Computed values

Calculations on a neutral nitrogen monovacancy in IrHf6N4 (space group Cmcm, No. 63) with DFT (r2SCAN) yield a change of the net moment by a vacancy of 0.00 μB.